Computed values

Au4Ge2HgS8Zn (space group Pm)
functional: DFT (r2SCAN)
formation enthalpy: -0.24 eV atom⁻¹

SSe2Ti (space group P2_1/m)
functional: r2SCAN+D3(BJ)
formation enthalpy: -1.05 eV atom⁻¹

Cd4Mg2S4SeTe (space group Cm)
functional: BEEF-vdW
remark: doubtful: it includes the strain energy of another functional's geometry
formation enthalpy: -0.84 eV atom⁻¹

PtRuScSn (space group I-4m2)
functional: DFT-PBEsol
formation enthalpy: -0.73 eV atom⁻¹

AlGaHfMgO6 (space group R3)
functional: hybrid DFT (HSE06)
formation enthalpy: -2.92 eV atom⁻¹

Mg2Pb10SSe6Te5 (space group I4mm)
functional: DFT-PBEsol
formation enthalpy: -0.51 eV atom⁻¹

BaZn2 (space group Imma)
functional: AM05
remark: doubtful: it includes the strain energy of another functional's geometry
formation enthalpy: -0.06 eV atom⁻¹

AuCa2Pt (space group P2_1/m)
functional: DFT (r2SCAN)
formation enthalpy: -0.93 eV atom⁻¹